Compound  Space group  Functional  Remark  Heat of formation [eV per atom]
Ca2AgGa5  Cmcm  HSE06  doubtful: it includes the strain energy of another functional's geometry  -0.39
LaYAgZn  P4mm  r²SCAN  -  -0.33
TaPd5Al4  P4/mmm  r²SCAN  -  -0.76
Hf$_{2}$ZrTaS$_{8}$  C2/m  rev-vdW-DF2  doubtful: it includes the strain energy of another functional's geometry  -1.65
OsIn3  P42/mnm  PET-OMat-S (machine-learned potential)  -  0.02
Ta$_{2}$MoN$_{3}$  Pmc2$_{1}$  PET-MAD-S 1.6 (machine-learned potential)  -  -0.96
trigonal TlScGeBr6  P312  r²SCAN+D3(BJ)-ATM+SOC  doubtful: it includes the strain energy of another functional's geometry  -1.43
Y$_{2}$Pt$_{2}$In  P4/mbm  HSE06  doubtful: it includes the strain energy of another functional's geometry  -1.24
Hf$_{2}$TiRh$_{3}$  P4/mmm  r²SCAN+SOC  doubtful: it includes the strain energy of another functional's geometry  -0.84
MgGaAlSe2TeS  P1  LDA  -  -0.83
Cu2ZnSiSe2Te2  Fmm2  HSE06  -  -0.41
PbSi$_{2}$Ge$_{3}$  C222$_{1}$  PBEsol  -  0.14
LaPdSb2  P4/nmm  HSE06  doubtful: it includes the strain energy of another functional's geometry  -1.06
Tl$_{2}$MnBrCl$_{5}$  I4mm  PET-OMat-S (machine-learned potential)  -  -1.14
ZrAu$_{2}$Ga  Fm-3m  r²SCAN+SOC  -  -0.49
Ti2NbCN2  I4mm  WC  doubtful: it includes the strain energy of another functional's geometry  -1.58